the MoRh3Zn2(101) surface in P4/mmm, No. 123 (5.4 Å slab) was studied in r²SCAN, where its mean distance to the nearest neighbour equals 2.542 Å, its distance between the film's outermost nuclei equals 4.787 Å and its shortest distance between two atoms equals 2.502 Å. The (010) surface of Ag5In2Sn2 in P-1 (20.3 Å film) was studied in GGA-PBEsol, where its mean distance to the nearest neighbour equals 2.859 Å, its distance between the film's outermost nuclei equals 18.23 Å and its shortest distance between two atoms equals 2.793 Å. the BaLa2Zn3(110) surface in P4/mmm, No. 123 (8.0 Å slab) was studied in r²SCAN, where its mean distance to the nearest neighbour equals 3.173 Å, its distance between the film's outermost nuclei equals 6.143 Å and its shortest distance between two atoms equals 3.058 Å. The (10-11) surface of Au7Ag6 in R-3m (13.9 Å film) was studied in r²SCAN, where its mean distance to the nearest neighbour equals 2.763 Å, its distance between the film's outermost nuclei equals 13.11 Å and its shortest distance between two atoms equals 2.692 Å.